First-principles data

- gaseous RuMe2, name: dimethylruthenium: B2GP-PLYP-D3(BJ)//ωB97X-D3(BJ) (remark: not checked against measurements; spin-contaminated) vertical first electron affinity 0.42 eV